DFT results

- orthorhombic AgCuS (Pnma), V_Ag, at the defect's most favorable μ limit: r2SCAN with HSE06 band edges E_f(q = 0, E_F = E_VBM) 0.65 eV, E_f(q = -1, E_F = E_VBM) 0.68 eV
- monoclinic Cs₂Ac₂ZrSe₆ (C2/m), F_Se, 8j site at (0.21, 0.15, 0.69), most favorable growth conditions for the defect: r2SCAN+rVV10 with HSE06 band edges (remark: further charges may be stable) E_f(q = +1, E_F = E_VBM) -0.68 eV, E_f(q = 0, E_F = E_VBM) 1.63 eV
- CsHoCdTe3 (Cmcm), Ho on Cd's site, in the growth that favours it most: r2SCAN+rVV10 with HSE06 band edges (remark: further charges may be stable) E_f(q = +1, E_F = E_VBM) 0.09 eV, E_f(q = -1, E_F = E_VBM) 4.08 eV
- wurtzite AlN (P63mc), Ti on Al's site, in the growth that favours it most: r2SCAN with HSE06 band edges E_f(q = +1, E_F = E_VBM) -1.64 eV, E_f(q = 0, E_F = E_VBM) 2.26 eV, E_f(q = -1, E_F = E_VBM) 7.29 eV, E_f(q = -2, E_F = E_VBM) 13.48 eV
- stibnite Sb₂S₃, P_S, Wyckoff position 4c at (0.38, 0.25, 0.56), growth conditions giving the defect its lowest formation energy: r2SCAN+rVV10 with HSE06 band edges E_f(q = +3, E_F = E_VBM) -1.39 eV, E_f(q = +2, E_F = E_VBM) -0.10 eV, E_f(q = +1, E_F = E_VBM) -0.03 eV, E_f(q = 0, E_F = E_VBM) 1.20 eV, E_f(q = -1, E_F = E_VBM) 1.62 eV
- cubic Na₃AsS₃ (P2₁3), Hᵢ, at the defect's most favorable μ limit: r2SCAN with HSE06 band edges E_f(q = +1, E_F = E_VBM) -0.11 eV, E_f(q = 0, E_F = E_VBM) 1.59 eV, E_f(q = -1, E_F = E_VBM) 3.54 eV
- Sc2S3 (C2/m), N on S's site, site 4i at 0.26 0 0.76, in the growth that favours it most: r2SCAN with HSE06 band edges E_f(q = +1, E_F = E_VBM) 1.91 eV, E_f(q = -1, E_F = E_VBM) 2.57 eV
- rhombohedral GaS (R3̄m), Se_S, at the defect's most favorable μ limit: r2SCAN+rVV10 with HSE06 band edges E_f(q = 0, E_F = E_VBM) 0.10 eV, E_f(q = -2, E_F = E_VBM) 5.23 eV
- AgAlTe2 (I-42d), Al vacancy, in the growth that favours it most: r2SCAN+rVV10 with HSE06 band edges E_f(q = -3, E_F = E_VBM) 4.44 eV
- hexagonal AgCoO₂ (P6₃/mmc), S_O, 4f (1/3, 2/3, z) with z = 0.16, growth limit where the defect's ΔH_f is lowest: r2SCAN with HSE06 band edges E_f(q = 0, E_F = E_VBM) 3.55 eV
- La3Ga5SnO14 (P321), Zr on La's site, in the growth that favours it most: r2SCAN with HSE06 band edges (remark: By its imaginary polar vibration the perfect crystal would distort at 0 K, and these numbers are for the undistorted form) E_f(q = +2, E_F = E_VBM) -2.53 eV, E_f(q = +1, E_F = E_VBM) -1.68 eV, E_f(q = -1, E_F = E_VBM) 6.83 eV
- Zn3BeO4 (Pmn21), interstitial O, in the growth that favours it most: r2SCAN with HSE06 band edges (remark: further charges may be stable) E_f(q = +1, E_F = E_VBM) 2.05 eV, E_f(q = 0, E_F = E_VBM) 2.99 eV, E_f(q = -1, E_F = E_VBM) 6.12 eV, E_f(q = -2, E_F = E_VBM) 9.20 eV